[DFT (r2SCAN)] Zr2Pd2Ag (space group P4/mbm): electronic density of states at the Fermi level N(EF) = 0.77 per eV per atom
[DFT (r2SCAN)] Ni2 Si1 Zr2 (space group C2/c): electronic density of states at the Fermi level N(EF) = 0.84 per eV per atom